Computed values

Sc7AlN8 (Cmmm), point defect v_Sc⁰ (site 2 of 3), 32-atom cell, from the pure elements
functional: DFT-LDA
defect formation enthalpy ΔHf: 9.9 eV

alpha-SnO, isolated sheet, 2 layers
functional: DFT-LDA
ionization energy: 4.5 eV
observed: SnO (P4/nmm): ionisation energy = 4.65 eV (film, p-type, measured in air, photoelectron spectroscopy in air)

P-AuBr, isolated sheet, 3 layers
functional: r²SCAN+D3(BJ)
avg. NN distance rNN: 2.477 Å
thickness t measured between outermost atomic centres: 16.64 Å
mean spacing of neighbouring layers: 6.323 Å

Hf3CN2 (P-3m1), S substituting for N, 1 in 8
functional: DFT (PBE)
electronic DOS in a window of about ±0.4 eV centered on the Fermi energy: 0.259 states/eV per atom

willemite-II Si3N4 (I-43d), O substituting for N, 1 in 16
functional: MACE-MPA-0 (machine-learned potential)
ΔE_sub: -1.9 eV

ZrTiSi2 (Pmc21)
functional: DFT (PBE)
mean atomic volume: 16 Å³/atom

YAl4 (Imma)
functional: DFT (PBEsol)
mean atomic volume: 19 Å³/atom

(010) Te2GeO6 surface (P21/c), 6.9 Å film
functional: HSE06@PBE
computed minimum direct band gap: 3.775 eV

GaAl2As3 (I-4m2), point defect Ga_i⁰, 30-atom cell, from the pure elements
functional: MACE-MPA-0+D3(BJ) (machine-learned potential)
defect formation enthalpy ΔHf: 1.9 eV

GaAlNAs (P3m1)
functional: DFT-LDA
electronic DOS in a window of about ±0.2 eV centered on the Fermi energy: 0.096 states/eV per atom

TiIrO4 (Cmmm)
functional: DFT (PBEsol)
electronic DOS in a window of about ±0.4 eV centered on the Fermi energy: 0.364 states/eV per atom

Pt2Al3 (P-3m1), point defect v_Pt⁰, 30-atom cell, Al-rich
functional: DFT (PBE)
remark: doubtful: it includes the strain energy of another functional's geometry
defect formation enthalpy ΔHf: 0.6 eV

(110) zinc-blende GaN surface (F-43m), 6.4 Å film
functional: DFT (PBEsol)
avg. NN distance rNN: 1.887 Å
film thickness t from the outermost nuclear positions: 4.846 Å
minimum atomic pair distance r_min: 1.846 Å

CaZn3Se4 (Amm2)
functional: PET-OMAD-S (machine-learned potential)
mean atomic volume: 26 Å³/atom

(100) Al2GaPAs2 surface (Imm2), 7.9 Å film
functional: HSE06@PBE
electron affinity (EA): 3.9 eV

corundum-type In2O3 (R-3c), (10-11) surface, 6.9 Å film
functional: HSE06@PBE
computed energy gap: 2.9 eV
observed: bulk In2O3 (corundum (α), R-3c): optical gap = 3.7 eV